Computed values

rhombohedral germanium(II) telluride, Mn interstitial defect, at the allowed chemical potentials that minimize its formation energy
functional: r2SCAN+rVV10 with HSE06 band edges
remark: further charges may be stable
E_f(q = +1, EF = E_VBM): 1.58 eV

AgCuGa2Se4 (space group I-4), Sr on Ag's site, in the growth that favours it most
functional: r2SCAN with HSE06 band edges
E_f(q = +1, EF = E_VBM): 1.04 eV
E_f(q = 0, EF = E_VBM): 2.33 eV